First-principles data

When La6GdSe8 [Fm-3m] is calculated with GGA-PBEsol, the atomic volume is 28.7 Å³/atom.
When HfInPd2 [P4/mmm] is calculated with HSEsol+SOC, the density of states within about 0.2 eV of the Fermi energy is 0.337 states/eV per atom and the mean magnitude of the group velocity on the Fermi surface is 5.435 10⁵ m/s.
When La4NiO8 [Cmmm] is calculated with CHGNet 0.3.0+D3(BJ) (machine-learned potential), the atomic volume is 13.6 Å³/atom.
When Ga2S7Si2 [C2/m] is calculated with GGA-PBEsol, the formation enthalpy is -0.42 eV atom⁻¹.
We ran optPBE-vdW on B3N [Cmmm] and found that its density of states within about 0.2 eV of the Fermi energy is 0.130 states/eV per atom.
We ran EAM (force field) on Ag6Pd [R-3] and found that its polycrystalline shear modulus in the Voigt-Reuss-Hill approximation is 33.41 GPa, its E_Hill is 90.71 GPa, its elastic stiffness coefficient c11 is 163.8 GPa, its elastic stiffness coefficient c12 is 83.57 GPa, its elastic stiffness coefficient c13 is 71.56 GPa and its elastic stiffness coefficient c33 is 173.5 GPa.
When Cu2S3Se3V2 [Pm] (uniaxial strain ε = +0.75% along [001]) is calculated with rev-vdW-DF2, the density of states within about 0.2 eV of the Fermi energy is 0.608 states/eV per atom, the elastic strain energy is 0.298 meV per atom and the σ_uniaxial (tensile > 0) is 0.643 GPa.
We ran HSE on ScGe2 [Cmcm] (-0.8% biaxial strain in the (001) plane) and found that its atomic volume is 18.0 Å³/atom.
We ran r²SCAN on HfWTi3C5 [R3m] (at 6 GPa) and found that its dilatation ΔV/V is -2.033 %.
When Cu7Fe [Fm-3m] is calculated with GGA-PBEsol (remark: not the ground state), the formation enthalpy is 0.12 eV atom⁻¹.
When AgC2GeMo4 [P-6m2] is calculated with HSE, the atomic volume is 13.5 Å³/atom.
We ran GGA-PBEsol on U2Rh2Sn [P4/mbm] (+4.5% biaxial strain in the (001) plane) and found that its strain component in the direction normal to (001) is -5.620 %.